one Ni atom on free-standing pristine monolayer 1H-MoS2, at 4% biaxial tension by HSE06+rVV10 on r²SCAN+rVV10 geometries (remark: the same calculation in r2SCAN+rVV10 missed its lab check) => binding energy (at its deepest site, against the free atom, positive if bound) 2.45 eV, energy relative to the free atom (at the transition state for passing through) -0.61 eV
one Ag atom on free-standing monolayer 1H-WSe2 with one Se vacancy in the upper face by HSE06+rVV10 on r²SCAN+rVV10 geometries (remark: the same calculation in r2SCAN+rVV10 missed its lab check) => binding energy (at its deepest site, against the free atom, positive if bound) 2.47 eV, energy relative to the free atom (at the transition state for passing through) 3.42 eV, energy relative to an adatom on the pristine sheet (at its deepest site) -1.87 eV, energy relative to an adatom on the pristine sheet (at the transition state for passing through) 4.03 eV
cubic aluminium in Fm-3m, Cu_Al-H_i pair, 108-site supercell, 4.40 Å apart, sharing 1 host neighbour, H beside 4 Al by RPBE on rescaled r²SCAN geometries (remark: not checked against measurements; takes r2SCAN's k-mesh correction, which is too large for this functional) => binding energy (positive if they attract) 0.013 eV
one Ta atom on a free-standing octahedral (1T) SnS2 monolayer missing one S atom from its upper face by RPBE on r²SCAN+rVV10 geometries (remark: the same calculation in r2SCAN+rVV10 missed its lab check; may not be converged) => binding energy (at its deepest site, against the free atom, positive if bound) 8.51 eV, energy relative to the free atom (at the transition state for passing through) -5.82 eV, energy relative to an adatom on the pristine sheet (at its deepest site) -1.93 eV, energy relative to an adatom on the pristine sheet (at the transition state for passing through) 0.76 eV
Zn adatom on porous free-standing graphene lacking one six-atom ring, with 6 in-plane N atoms taking the place of the rim atoms by RPBE on r²SCAN+rVV10 geometries (remark: the same calculation in r2SCAN+rVV10 missed its lab check) => binding energy (at its deepest site, against the free atom, positive if bound) 0.83 eV, energy relative to an adatom on the pristine sheet (at its deepest site) -0.93 eV
Zn adatom on a free-standing 1H-WSe2 monolayer containing a single top-layer Se vacancy by r²SCAN+rVV10 (remark: this method missed its lab check) => binding energy (at its deepest site, against the free atom, positive if bound) 0.89 eV, energy relative to the free atom (at the transition state for passing through) 3.19 eV, energy relative to bulk Zn (at its deepest site) 0.79 eV, energy relative to bulk Zn (at the transition state for passing through) 4.88 eV, energy relative to an adatom on the pristine sheet (at its deepest site) -0.71 eV, energy relative to an adatom on the pristine sheet (at the transition state for passing through) 3.38 eV
one Ta atom on freestanding single-layer h-BN with an isolated B monovacancy by RPBE on r²SCAN+rVV10 geometries (remark: the same calculation in r2SCAN+rVV10 missed its lab check) => binding energy (at its deepest site, against the free atom, positive if bound) 10.98 eV, energy relative to the free atom (at the transition state for passing through) -9.51 eV, energy relative to an adatom on the pristine sheet (at its deepest site) -10.88 eV, energy relative to an adatom on the pristine sheet (at the transition state for passing through) -9.42 eV
individual Ni atom on a free-standing 1H-MoSe2 monolayer in which O occupies one Se site of the upper Se plane by RPBE on r²SCAN+rVV10 geometries (remark: the same calculation in r2SCAN+rVV10 missed its lab check) => binding energy (at its deepest site, against the free atom, positive if bound) 2.28 eV, energy relative to an adatom on the pristine sheet (at its deepest site) -0.02 eV
Mg single atom on pristine 1H-phase MoTe2 monolayer, free-standing by r²SCAN+rVV10 (remark: this method missed its lab check) => binding energy (at its deepest site, against the free atom, positive if bound) 0.35 eV, energy relative to the free atom (at the transition state for passing through) 1.54 eV, energy relative to bulk Mg (at its deepest site) 1.46 eV, energy relative to bulk Mg (at the transition state for passing through) 3.35 eV
Mg single atom on pristine GaSe monolayer, free-standing by r²SCAN+rVV10 (remark: this method missed its lab check) => binding energy (at its deepest site, against the free atom, positive if bound) 0.50 eV, energy relative to the free atom (at the transition state for passing through) 1.44 eV, energy relative to bulk Mg (at its deepest site) 1.31 eV, energy relative to bulk Mg (at the transition state for passing through) 3.25 eV
one Li atom on free-standing pristine monolayer 1H-MoS2, at 4% biaxial tension by rev-vdW-DF2 on r²SCAN+rVV10 geometries (remark: the same calculation in r2SCAN+rVV10 missed its lab check) => binding energy (at its deepest site, against the free atom, positive if bound) 2.31 eV, energy relative to the free atom (at the transition state for passing through) 1.32 eV
Sc adatom on a free-standing 1H-WSe2 monolayer containing a single top-layer Se vacancy by r²SCAN+rVV10 (remark: this method missed its lab check) => binding energy (at its deepest site, against the free atom, positive if bound) 4.89 eV, energy relative to the free atom (at the transition state for passing through) -0.55 eV, energy relative to bulk Sc (at its deepest site) -0.70 eV, energy relative to bulk Sc (at the transition state for passing through) 3.64 eV, energy relative to an adatom on the pristine sheet (at its deepest site) -3.32 eV, energy relative to an adatom on the pristine sheet (at the transition state for passing through) 1.02 eV
cubic copper in Fm-3m, pair of substitutional Al and Ti atoms on the Cu sublattice, 108-site supercell by PBEsol on rescaled r²SCAN geometries (remark: the same calculation in r2SCAN missed its lab check on indium's pairs in Cu and Ag) => binding energy (of the most stable configuration found, positive if they attract) 0.030 eV
Na single atom on defective free-standing 1H-MoS2 monolayer with a seven-atom vacancy (1 Mo + its 6 S neighbours) by HSE06+rVV10 on r²SCAN+rVV10 geometries (remark: the same calculation in r2SCAN+rVV10 missed its lab check; the empty opening is metastable) => binding energy (at its deepest site, against the free atom, positive if bound) 3.11 eV, energy relative to the free atom (at the transition state for passing through) -2.75 eV, energy relative to an adatom on the pristine sheet (at its deepest site) -1.64 eV, energy relative to an adatom on the pristine sheet (at the transition state for passing through) -1.29 eV
Re single atom on pristine GaS monolayer, free-standing by r²SCAN+rVV10 (remark: this method missed its lab check; a second code binds it more weakly) => binding energy (at its deepest site, against the free atom, positive if bound) 4.20 eV
one Sc atom on free-standing monolayer GaS with one S vacancy in the upper face by rev-vdW-DF2 on r²SCAN+rVV10 geometries (remark: the same calculation in r2SCAN+rVV10 missed its lab check) => binding energy (at its deepest site, against the free atom, positive if bound) 4.46 eV, energy relative to the free atom (at the transition state for passing through) -2.31 eV, energy relative to an adatom on the pristine sheet (at its deepest site) -3.08 eV, energy relative to an adatom on the pristine sheet (at the transition state for passing through) -0.92 eV
one V adatom on free-standing graphene with a V2(H)4 divacancy, i.e. one H bonded to each of the 4 rim atoms by r²SCAN+rVV10 (remark: this method missed its lab check) => binding energy (at its deepest site, against the free atom, positive if bound) 2.19 eV, energy relative to the free atom (at the transition state for passing through) -1.35 eV, energy relative to bulk V (at its deepest site) 2.72 eV, energy relative to bulk V (at the transition state for passing through) 3.56 eV, energy relative to an adatom on the pristine sheet (at its deepest site) -1.11 eV, energy relative to an adatom on the pristine sheet (at the transition state for passing through) -0.27 eV
single Zr atom adsorbed on a free-standing 1H-MoS2 monolayer containing one substitutional Nb at one Mo site by HSE06+rVV10 on r²SCAN+rVV10 geometries (remark: the same calculation in r2SCAN+rVV10 missed its lab check; a lower state that displaces an atom of the sheet isn't counted) => binding energy (at its deepest site, against the free atom, positive if bound) 4.74 eV, energy relative to an adatom on the pristine sheet (at its deepest site) -1.61 eV
isolated Rh atom on a suspended pristine 1T-TiS2 monolayer by HSE06+rVV10 on r²SCAN+rVV10 geometries (remark: the same calculation in r2SCAN+rVV10 missed its lab check) => binding energy (at its deepest site, against the free atom, positive if bound) 4.03 eV, energy relative to the free atom (at the transition state for passing through) -2.40 eV
one Al atom on free-standing pristine monolayer 1H-MoS2, at 4% biaxial tension by RPBE on r²SCAN+rVV10 geometries (remark: the same calculation in r2SCAN+rVV10 missed its lab check) => binding energy (at its deepest site, against the free atom, positive if bound) 1.58 eV, energy relative to the free atom (at the transition state for passing through) 0.79 eV
single Mo adatom on suspended graphene with a tetravacancy made by removing one C atom and its three neighbours, each of its 6 edge atoms terminated by one H by HSE06+rVV10 on r²SCAN+rVV10 geometries (remark: the same calculation in r2SCAN+rVV10 missed its lab check; a lower state that displaces an atom of the sheet isn't counted) => binding energy (at its deepest site, against the free atom, positive if bound) 1.66 eV, energy relative to an adatom on the pristine sheet (at its deepest site) -1.39 eV
single Co atom on freestanding graphene with a divacancy reconstructed into three pentagons and three heptagons by HSE06+rVV10 on r²SCAN+rVV10 geometries (remark: the same calculation in r2SCAN+rVV10 missed its lab check) => binding energy (at its deepest site, against the free atom, positive if bound) 1.86 eV, energy relative to the free atom (at the transition state for passing through) 1.19 eV, energy relative to an adatom on the pristine sheet (at its deepest site) -1.58 eV, energy relative to an adatom on the pristine sheet (at the transition state for passing through) 1.46 eV
isolated Fe atom on unsupported graphene with a carbon divacancy by rev-vdW-DF2 on r²SCAN+rVV10 geometries (remark: the same calculation in r2SCAN+rVV10 missed its lab check) => binding energy (at its deepest site, against the free atom, positive if bound) 5.60 eV, energy relative to an adatom on the pristine sheet (at its deepest site) -5.06 eV
individual Ir atom on a free-standing 1H-WS2 monolayer in which O occupies one S site of the upper S plane by rev-vdW-DF2 on r²SCAN+rVV10 geometries (remark: the same calculation in r2SCAN+rVV10 missed its lab check; a lower state that displaces an atom of the sheet isn't counted) => binding energy (at its deepest site, against the free atom, positive if bound) 3.08 eV, energy relative to an adatom on the pristine sheet (at its deepest site) 0.00 eV